First-principles data

Task: estimate the r²SCAN result for Al4Ti2Y [#139].
Answer: total magnetic moment per atom 0.00 μB per atom

Task: estimate the r²SCAN result for cubic AsB [#216].
Answer: electron-phonon coupling strength calculated with r2SCAN at a hole concentration of 0.1 per atom 0.36, r2SCAN logarithmically averaged phonon energy ħω_log at a doping of 0.1 holes per atom 48.3 meV, anisotropic Tc at a doping of 0.1 holes per atom (r2SCAN) 0.9 K and r2SCAN superconducting transition temperature at a doping of 0.1 holes per atom 0.9 K

Task: estimate the derived from AMSET without the carriers' screening of phonons (r²SCAN's bands fitted to HSE06's, with spin-orbit coupling), and from the phonons' Boltzmann equation (r²SCAN+rVV10) result for AgCdInS3 [#8].
Answer: maximum p-type thermoelectric figure of merit at 600 K (κL scaled from 300 K) 0.68

Q: What does r²SCAN give for Mg2PbGeP4 [I-4]?
A: The formation energy from the elements is -0.30 eV per atom.

Task: estimate the r²SCAN result for BO3Y [#63].
Answer: shear modulus G 102 GPa and Young's modulus (Y) 256 GPa

Q: What does r²SCAN give for HfZr2C2 [C2/m]?
A: The formation energy from the elements is -0.90 eV per atom.

Q: What does r²SCAN give for the (110) CsHgNdSe3 surface [#63]?
A: The surface energy σ is 0.35 J m-2.

Task: estimate the r²SCAN result for GeO3Ra [#166].
Answer: D_calc 8.38 g/cm3, decomposition energy ΔEd (compound minus competing phases) 114 meV/atom and atomization energy per atom 5.10 eV per atom

Task: estimate the r²SCAN result for rock salt PoSr.
Answer: formation energy from the elements -1.78 eV per atom

Task: estimate the r²SCAN+U result for Mn4OF6 [P42/nmc].
Answer: mean atomic volume 12.0 Å^3/atom

Task: estimate the r²SCAN result for B7ReSc3 [#63].
Answer: D_calc 5.81 g/cm3, decomposition energy ΔEd (compound minus competing phases) 19 meV/atom, atomization energy per atom 6.53 eV per atom and DOS(EF) 0.19 per eV per atom

Q: What does r²SCAN give for Li2Nb4O13Sr3 [#139]?
A: The plasma frequency ωp along a is 3.61 eV, the ħω_p,b is 3.61 eV and the intraband plasma frequency for c-axis polarisation is 0.09 eV.

Q: What does r²SCAN give for the (041) CuOY3 surface [#63]?
A: The work function Φ is 3.21 eV.

Q: What does r²SCAN give for BP2Rb3 [#15]?
A: The compression modulus is 18 GPa.

Q: What does r²SCANh give for Ba2O6SrU [#14]?
A: The computed energy gap is 3.58 eV.

Q: What does r²SCAN give for TiNi2Cu [Pmmn]?
A: The line resistivity at 8 nm linewidth and 300 K (square cross-section, r2SCAN with any spin-orbit coupling correction) is 22.1 micro-ohm cm, the τ_Drude (300 K, r2SCAN, SOC-corrected where applicable) is 19.4 fs, the r2SCAN Ziman electron-phonon resistivity at 77 K, SOC-corrected where applicable is 1.72 micro-ohm cm, the plasma energy ħω_p calculated with r2SCAN, including any SOC shift is 4.23 eV, the temperature coefficient of the phonon-limited resistivity at 300 K is 0.378 % per K and the r2SCAN electrical resistivity anisotropy ratio (max/min, including any SOC correction) is 2.70.

Q: What does r²SCAN with independent particles and HSE06's gap give for InKO2 [#166]?
A: The Abbe no. is 35.0, the spread in the absorption edge across light polarizations is 0.02 eV, the independent-particle electronic dielectric constant is 3.45, the photovoltaic efficiency limit for an absorber thickness of 500 nm is 0.0 % and the abs. coeff. (589 nm) is 0.00 per μm.

Task: estimate the G₀W₀@r²SCAN result for InTe3Y [#40].
Answer: onset of fast impact ionization (II) by conduction electrons in one-shot GW 5.05 eV, computed G₀W₀ bandgap Eg entering the impact ionisation rates 1.80 eV, onset energy of fast impact ionization for holes (G0W0) 4.7 eV and G0W0 quasiparticle lifetime of electrons 15 eV above the conduction band minimum 0.51 fs

Q: What does G₀W₀@r²SCAN give for CdGeTe4Tl2 [#121] (start: r²SCAN)?
A: The G0W0-corrected r2SCAN minimum direct band gap is 1.29 eV and the lowest direct bandgap relative to the fundamental bandgap (one-shot GW from r2SCAN) is 0.06 eV.

Task: estimate the r²SCAN result for the (20-21) Li2NaPb3 surface [#191] (remark: perhaps lowered by a distortion).
Answer: surface energy σ 0.35 J m-2

Q: What does MPB, on r²SCAN with the gap of HSE06 give for In2O5Pb [#62] (remark: the shortest wavelength that was tried)?
A: The minimum wavelength for anomalous GVD in a waveguide is 1098 nm.

Task: estimate the r²SCAN+U, with HSE06's ε∞ result for FeLi3O12V4 [#5].
Answer: highest phonon frequency at Γ with the non-analytical term correction 973 cm-1 and highest principal index of refraction 2.14

Q: What does HSE give for GeInNaSe4 [#82]?
A: The computed min. direct gap is 2.70 eV.

Task: estimate the HSE result for CsMgO4P [#62].
Answer: computed energy gap 6.29 eV